Simulation summary

indium antimonide (InSb), Mo interstitial defect by r²SCAN+rVV10 => distance from the Mo atom to its nearest neighbour, Sb (charge +2) 2.82 Å, distance from the Mo atom to its nearest neighbour, Sb (charge +1) 2.87 Å